Computed values

Crystal  Space group  Case  Method  Remark  Result
Mg2Sc6O  Fm-3m  (111) surface, 10.4 Å film  DFT-PBEsol  -  DOS near EF (about ±0.2 eV) 1.137 states/eV per atom
ZnPtSr  -  film with its surfaces parallel to the (10-10) planes, about 12 Å thick (on the ordered crystal's own axes), with La for the outermost Sr  DFT-r2SCAN  doubtful  DOS near EF (about ±0.2 eV) 0.424 states/eV per atom
CmAs  -  film with its surfaces parallel to the (001) planes, about 12 Å thick, with Sn for the outermost Cm  DFT-HSE06  -  DOS near EF (about ±0.2 eV) 0.177 states/eV per atom; DOS spin polarization near EF 27.66 %; maximum spin magnetic moment on a single atom 6.810 μ_B
Cr3N2  -  film with its surfaces parallel to the (0001) planes, about 7 Å thick, with O for the outermost N  DFT-PBEsol  -  DOS near EF (about ±0.2 eV) 1.013 states/eV per atom
Ir5Mo4Mg  P4/mmm  -  SOGGA  -  DOS near EF (about ±0.2 eV) 0.537 states/eV per atom
indium(I) selenide (In2Se)  Cmcm  (001) facet, 6.0 Å film  DFT (LDA)  -  DOS near EF (about ±0.2 eV) 0.340 states/eV per atom
MnZr2Hf3  Cmmm  (100) facet, 7.3 Å film  TM  -  DOS near EF (about ±0.2 eV) 1.568 states/eV per atom
Ti2As  I4/mmm  -  DFT-r2SCAN  -  DOS near EF (about ±0.2 eV) 0.641 states/eV per atom
RhTeS2  R-3m  (11-20) facet, 8.8 Å film  DFT-r2SCAN  -  DOS near EF (about ±0.2 eV) 0.292 states/eV per atom
Fe2PdNi  I4/mmm  (100) surface, 7.2 Å film  DFT-HSE06  doubtful: the cells may be in different spin or electronic states, so their differences needn't come from the stated change  DOS near EF (about ±0.2 eV) 0.335 states/eV per atom; DOS spin polarization near EF -38.74 %
InZnLa2  P4/mmm  (110) facet, 10.6 Å film  vdW-DF2  doubtful: the cells may differ in a second way, such as a distortion that only some of them made, so their differences needn't come from the stated change  DOS near EF (about ±0.2 eV) 0.986 states/eV per atom
CrMoTa4  P4/mmm  (110) facet, 11.2 Å film  r²SCAN+rVV10  -  DOS near EF (about ±0.2 eV) 0.867 states/eV per atom
ZrSc3  -  film with its surfaces parallel to the (0001) planes, about 8 Å thick, with Y for the outermost Sc  DFT-r2SCAN  -  DOS near EF (about ±0.2 eV) 1.436 states/eV per atom
Ir2Hf2La  I4/mmm  (100) facet, 8.9 Å film  DFT-r2SCAN  -  DOS near EF (about ±0.2 eV) 1.175 states/eV per atom
Ga4Co3Mn  P4/mmm  (110) facet, 3.9 Å film  DFT-HSE06  -  DOS near EF (about ±0.2 eV) 0.213 states/eV per atom; DOS spin polarization near EF 7.75 %; maximum spin magnetic moment on a single atom 4.161 μ_B
Mo2Ti3  R-3m  (0001) facet, 13.7 Å film  r²SCAN+SOC  -  DOS near EF (about ±0.2 eV) 1.174 states/eV per atom
Rh7V3  C2/m  (100) facet, 13.3 Å film  HSEsol  -  DOS near EF (about ±0.2 eV) 0.558 states/eV per atom
D023 MgAg3  I4/mmm  (100) surface, 8.1 Å film  DFT-HSE06  -  DOS near EF (about ±0.2 eV) 0.233 states/eV per atom
ScZr3Cu4  P4/mmm  (110) surface, 9.1 Å film  r²SCAN+SOC  -  DOS near EF (about ±0.2 eV) 0.979 states/eV per atom
AlCu2TeSe2  Cmc21  (110) facet, 11.9 Å film  HISS  -  DOS near EF (about ±0.2 eV) 0.403 states/eV per atom
Zr2Fe3Si  P63/mmc  (10-10) surface, 8.5 Å film  r²SCAN+rVV10  -  DOS near EF (about ±0.2 eV) 0.667 states/eV per atom; DOS spin polarization near EF -13.21 %; maximum spin magnetic moment on a single atom 2.973 μ_B
Co2IrHf2  P4/mbm  (100) facet, 9.9 Å film  DFT-PBEsol  doubtful  DOS near EF (about ±0.2 eV) 1.033 states/eV per atom
CaRhP  I41md  -  r²SCAN+SOC  -  DOS near EF (about ±0.2 eV) 0.430 states/eV per atom
VMo2Se5Te  Cm  nanosheet, 2 layers  BEEF-vdW  -  DOS near EF (about ±0.2 eV) 0.258 states/eV per atom; DOS spin polarization near EF -17.96 %; maximum spin magnetic moment on a single atom 0.673 μ_B
Ga2Mn2Ge  P-3m1  (10-10) facet, 7.1 Å film  DFT-PBEsol  -  DOS near EF (about ±0.2 eV) 0.525 states/eV per atom; DOS spin polarization near EF 1.67 %; maximum spin magnetic moment on a single atom 3.131 μ_B
NiMgP  P4/nmm  (100) facet, 7.5 Å film  DFT-r2SCAN  -  DOS near EF (about ±0.2 eV) 0.544 states/eV per atom
Pt8Ta  I4/mmm  -  DFT (LDA)  -  DOS near EF (about ±0.2 eV) 0.876 states/eV per atom
Bi2Rh  P21/c  (010) facet, 10.2 Å film  WC  -  DOS near EF (about ±0.2 eV) 0.504 states/eV per atom
Ba6O5F  C2/m  (010) facet, 11.6 Å film  r²SCAN+D3(BJ)  -  DOS near EF (about ±0.2 eV) 0.297 states/eV per atom
BiZnBaSb  I4/mmm  (100) facet, 9.1 Å film  DFT-HSE06  -  DOS near EF (about ±0.2 eV) 0.177 states/eV per atom
RhNiCu2  C2/m  (010) surface, 5.1 Å film  DFT-HSE06  -  DOS near EF (about ±0.2 eV) 0.284 states/eV per atom; DOS spin polarization near EF -31.28 %; maximum spin magnetic moment on a single atom 1.348 μ_B
Bi4In2Ba3  -  film with its surfaces parallel to the (010) planes, about 7 Å thick (on the ordered crystal's own axes), with Tl for the outermost In  DFT-r2SCAN  -  DOS near EF (about ±0.2 eV) 0.408 states/eV per atom